Calculated properties

Fe on the Al site in zinc-blende AlSb (charge state -1, 4 unpaired electrons, free-carrier scattering neglected) was studied in r2SCAN + T-matrix and Boltzmann transport (remark: this method missed its lab check on dopants that give free carriers; the defect's scattering is probably a little low; leaves out scattering by the defect's spin or reorientation), where its defect concentration nd that lowers κL by 10% at 300 K equals 7.9e+18 cm⁻³ and its defect concentration nd that lowers κL by 50% at 300 K equals 1.2e+20 cm⁻³.
Pt on the In site in bixbyite In2O3 (In site (S6), charge +2, total moment 1 μB, without free-carrier scattering) was studied in HSE06 (partly with r2SCAN force constants) + T-matrix and Boltzmann transport (remark: the same calculation in r2SCAN missed its lab check on dopants that give free carriers; the defect's scattering is probably a little low; leaves out scattering by the defect's spin or reorientation), where its defect concentration nd that lowers κL by 10% at 300 K equals 1.1e+20 cm⁻³.
A Pt interstitial defect in 4H-SiC (4H polytype, neutral charge state, directionally averaged) was studied in r2SCAN + T-matrix and Boltzmann transport (remark: this method missed its lab check), where its defect concentration nd that lowers κL by 10% at 300 K equals 8.6e+17 cm⁻³ and its defect concentration nd that lowers κL by 50% at 300 K equals 1.6e+19 cm⁻³.